First-principles data

crystal	system	method	remark	Bader electrons gained by the electrode from the defect	Bader charge of the O atom [e]
interstitial O in a stack of orthorhombic Hf0.5Zr0.5O2 between TiN(111) electrodes with 5.6 more O per nm²	5.5 Å from the electrode's outer plane at interface 1, in the orthorhombic Hf0.5Zr0.5O2, 6.3×10¹³ per cm²	LAK	one site in one model	-0.82	-1.30